Simulation summary

With r²SCAN, we obtain for NbTa2N3 (#189) a D_calc of 12.73 g/cm³, a formation energy with respect to competing phases of 16 meV/atom, an energy of cohesion of 7.43 eV per atom and a DOS at EF of 0.03 per eV per atom.
With r2SCAN+rVV10, we obtain for Ba4Ge3Bi (#38) a cell volume per atom of 35.1 A^3/atom.
Calculations on BaRuIrAs2 (I-4m2) with r²SCAN yield a D_calc of 8.94 g/cm³, a formation energy with respect to competing phases of -34 meV/atom, an energy of cohesion of 5.06 eV per atom and a DOS at EF of 0.43 per eV per atom.
With r2SCAN+rVV10, we obtain for In2K6NHS5 (#1) a net spin moment of 0.00 Bohr magnetons per atom.
With r²SCAN, we obtain for Al3Ga5GeO14 (#8) an E_f of -2.45 eV per atom.
Calculations on Mg6O7 (#164) with the study of doping limits (r2SCAN, against HSE06's band edges) yield a p-type pinning energy relative to the VBM of -0.56 eV.
With r2SCAN+rVV10, we obtain for CdHg2TeSe2 (#36) a cell volume per atom of 30.7 A^3/atom.
With r2SCAN+U, we obtain for Li4NiP2O8 (#14) an E_f of -2.44 eV per atom.
With r2SCANh, we obtain for MgK2Ge (#63) a net spin moment of 0.00 Bohr magnetons per atom.
Calculations on Sc6NiS6 (#148) with r²SCAN yield a cell volume per atom of 19.2 A^3/atom.
Calculations on Ta3In2HSe6 (#193) with PBEsol yield a net spin moment of 0.00 Bohr magnetons per atom.
Calculations on a neutral Te vacancy defect in Al3In4LiAs6Te2 (#81) with r2SCAN+rVV10 yield a ΔM_tot per vacancy of 0.00 μB.
With HSE06+D3, we obtain for SnMnSb2 (#122) a net spin moment of 0.00 Bohr magnetons per atom.
With r²SCAN, we obtain for a NiCo2Nb2TiSi3(100) slab (#14) (spin-restricted) a surface energy γ of 2.68 J m-2.
Calculations on the (001) surface of TiNi15Cu14H16 (P4) with RPBE yield a RPBE-calculated hydrogen adsorption energy ΔE_H* of 0.21 eV.
With r2SCAN+rVV10, we obtain for InGdBr6 (#5) a bulk modulus K of 13 GPa.
Calculations on ZnIr2Ru3Si4 (#166) with r²SCAN yield a theoretical electronic band gap of 0.00 eV.
With r²SCAN, we obtain for Co3WGe4 (#146) (remark: the magnetic order is undecided) a net spin moment of 0.37 Bohr magnetons per atom.
Calculations on HfPbCa2Si2O10 (#2) with r²SCAN yield an E_f of -2.94 eV per atom.
With r²SCAN, we obtain for ordered BeSn0.5Si0.5As2 (#7) a theoretical smallest valence-to-conduction band separation at the same k-point of 1.07 eV.
With HSE06, we obtain for ordered Ba2Zr0.75Ti0.25Se0.5S3.5 (#99) a theoretical band gap including spin-orbit coupling of 0.98 eV.
With r2SCAN+rVV10, we obtain for Nd11As12Se11 (#6) an E_f of -1.64 eV per atom.
Calculations on Pd9Ti2Sb (#123) with r²SCAN yield a D_calc of 10.66 g/cm³, a formation energy with respect to competing phases of 22 meV/atom, an energy of cohesion of 4.63 eV per atom and a DOS at EF of 0.40 per eV per atom.
With PBEsol, we obtain for the (110) surface of TiTa6CrP8 (Cmm2) (no spin) a surface energy γ of 2.54 J m-2.
Calculations on InZn3HgLiS6 (#5) with r²SCAN yield a hydrogenic donor ionization energy ED of 32.7 meV, an aB* of a hydrogen-like donor of 22.5 Å and a total (electronic + ionic) dielectric constant ε0 for screening of a point charge of 9.8.
With r²SCAN, we obtain for ordered Ga0.4Al0.6Sb (#44) a clamped-ion permittivity ε∞ computed with the r2SCAN functional of 11.77.
Calculations on the (100) surface of Nb6O (C2/m) with r²SCAN yield a surface energy γ of 2.40 J m-2.
Calculations on Sc2GeC (#194) with r²SCAN yield a net spin moment of 0.00 Bohr magnetons per atom.
Calculations on Os3ReTa3Lu (#166) with r²SCAN yield a bulk modulus K of 268 GPa.
With G0W0 from r2SCAN, we obtain for MgCl2·2H2O (#12) a smallest vertical quasi-particle gap at the G₀W₀ level with an r²SCAN reference of 8.96 eV and an offset of the smallest direct gap above the band gap in G0W0 starting from r2SCAN of 0.00 eV.
Calculations on Al7Ta16NbO48 (Fmmm) with r²SCAN yield a net spin moment of 0.06 Bohr magnetons per atom.
With r²SCAN, we obtain for magnesium hafnate (MgHfO3) (#33) a theoretical electronic band gap of 5.43 eV.